Computed values

orthorhombic LaCrOTe2 in Pnma, #62
functional: r²SCAN
D_calc: 6.63 g cm⁻³
energy relative to competing phases: 19 meV per atom
E_coh: 4.82 eV atom⁻¹

ScCrOS2 in Pnma
functional: HSE06
computed band gap: 2.35 eV